Calculated properties

We ran rVV10 on an ultrathin sheet of ScBi$_2$SbTe$_6$ (Pm, monoclinic) (N = 2 layers) (remark: doubtful) and found that its electron affinity is 5.02 eV.
We ran mBEEF on the (100) surface of PbClI (P4/nmm) (14.2 Å film) and found that its electron affinity is 3.85 eV.
We ran DFT (r2SCAN) on ZrPd$_2$O$_6$ (11$\bar{2}$0) (P$\bar{3}$1m, trigonal) (d$_{slab}$ = 10.2 Å) and found that its electron affinity is 6.37 eV.
We ran BEEF-vdW on the (100) surface of In4AlP3Sb2 (I-4m2) (8.6 Å film) and found that its electron affinity is 4.13 eV.
When the (010) surface of CdZn4Se2Te3 (Cm) (6.3 Å film) is calculated with hybrid DFT (HSE06), the electron affinity is 3.37 eV.
When ordered Cd$_{0.8}$Hg$_{0.2}$S$_{0.2}$Se$_{0.8}$ (100) (Imm2, orthorhombic) (d$_{slab}$ = 8.6 Å) is calculated with vdW-DF2, the electron affinity is 4.97 eV.
We ran DFT-PBEsol on a sheet of CrCl3 and found that its electron affinity is 4.72 eV.
When RbNdS$_2$ (11$\bar{2}$0) (R$\bar{3}$m, rhombohedral) (d$_{slab}$ = 4.1 Å) is calculated with HSEsol, the electron affinity is 1.82 eV.
When ordered GaP$_{0.2}$Sb$_{0.8}$ (100) (Imm2, orthorhombic) (d$_{slab}$ = 8.5 Å) is calculated with HLE17, the electron affinity is 4.68 eV.
When ordered Cd$_{0.25}$Zn$_{0.75}$Se$_{0.5}$Te$_{0.5}$ (11$\bar{2}$0) (R3m, rhombohedral) (d$_{slab}$ = 10.5 Å) is calculated with DFT-PBEsol, the electron affinity is 3.92 eV.
When the (010) surface of CaMg2S3 (Immm) (10.8 Å film) is calculated with hybrid DFT (HSE06), the electron affinity is 1.67 eV.
We ran HISS on a (010)-oriented slab of AcLaS$_4$ (~8 Å thick, indexed on the ordered crystal's axes, outermost Ac replaced by Lu) and found that its electron affinity is 2.97 eV.
When neutral antisite tellurium on the selenium sublattice ($\mathrm{Te_{Se}}$) (site 2 of 2) in a sheet of ReSeTe (supercell of 36 atoms) is calculated with hybrid DFT (HSE06) (remark: doubtful), the electron affinity is 3.68 eV.
We ran DFT (r2SCAN) on a neutral S-on-Se antisite (site 3 of 4) in a sheet of Sn3GeS4Se4 (36-atom cell) and found that its electron affinity is 5.48 eV.
When an ultrathin sheet of CoI$_3$ (R$\bar{3}$, rhombohedral) (N = 3 layers) is calculated with rVV10, the electron affinity is 4.86 eV.
When ordered SnS$_{0.2}$Se$_{0.8}$ (100) (I4/mmm, tetragonal) (d$_{slab}$ = 4.2 Å) is calculated with DFT (r2SCAN), the electron affinity is 3.60 eV.